Calculated properties

IGZO (space group P2/m, #10), Mg-for-Zn substitution paired with a Ga vacancy defect, Ga and Zn ordered in rows, charge -3, atom: O with 1 Ga at 1.79 Å, 1 Zn at 1.88 Å and 1 Mg at 1.99 Å, 2.0 Å from the defect by PBEsol ΔSCF on r²SCAN geometries (remark: such values missed their lab check) => O 1s binding energy shift with respect to the corresponding site in the pristine bulk -2.07 eV, O 1s binding energy minus its site-averaged value in the defect-free lattice -1.80 eV
α-cristobalite SiO2(101) with 4.9 single silanols per nm², Hf atom (in C10H25HfN2O; bonded to O and 2 N, and to 2 O of the surface) of the adsorbed product of the step O-Hf(NEtMe)3* + tBuOH → O-Hf(NEtMe)2(OtBu)* + HNEtMe (earlier: Hf(NEtMe)4 binds at O-H and loses NEtMe as HNEtMe), coverage 0.61 per nm² by PBEsol ΔSCF on r²SCAN+rVV10 geometries (remark: not checked against measurements; the product may have lower forms; less sure for a transition metal in a compound) => shift in Hf 4f7/2 binding energy from that of Hf with 4 N nearest neighbours in Hf(NEtMe)4 vapour 0.93 eV